First-principles data

- a single Al adatom at a close-packed step of Au(100): transition-state theory on RPBE with r2SCAN+rVV10's prefactor (remark: the same calculation in r2SCAN+rVV10 missed its lab check on barriers; a lower route may have been missed; a lower site may have been missed) adatom jump rate per path on the terrace at 25 °C 0.0043 s⁻¹, adatom jump rate per path on the terrace at 100 °C 5.0 s⁻¹, adatom jump rate per path on the terrace at 250 °C 16000 s⁻¹, adatom jump rate per path on the terrace at 400 °C 1.3e+06 s⁻¹
- a single Mg adatom at an A step (with a square microfacet) of Ru(0001): transition-state theory on PBEsol (remark: the same calculation in r2SCAN+rVV10 missed its lab check on barriers; only a scale, as the barrier is under 3 kT) adatom jump rate per path on the terrace at 25 °C 2e+11 s⁻¹, adatom jump rate per path on the terrace at 100 °C 3.3e+11 s⁻¹, adatom jump rate per path on the terrace at 250 °C 5.8e+11 s⁻¹, adatom jump rate per path on the terrace at 400 °C 7.9e+11 s⁻¹
- single In adatom at a densely packed step edge of W(110): transition-state theory on r2SCAN+rVV10 (remark: this method missed its lab check on barriers; the slab's magnetism may be an artefact) adatom jump rate per path on the terrace at 25 °C 3.8e+07 s⁻¹, adatom jump rate per path on the terrace at 100 °C 3.5e+08 s⁻¹, adatom jump rate per path on the terrace at 250 °C 4.4e+09 s⁻¹, adatom jump rate per path on the terrace at 400 °C 1.8e+10 s⁻¹
- single Cr adatom at a square-microfacet (A-type) step on the Rh(111) surface: transition-state theory on r2SCAN+rVV10 with PBEsol's prefactor (remark: this method missed its lab check on barriers; the slab's magnetism may be an artefact; only a scale, as the barrier is under 3 kT) adatom jump rate per path on the terrace at 250 °C 3.3e+11 s⁻¹, adatom jump rate per path on the terrace at 400 °C 5.4e+11 s⁻¹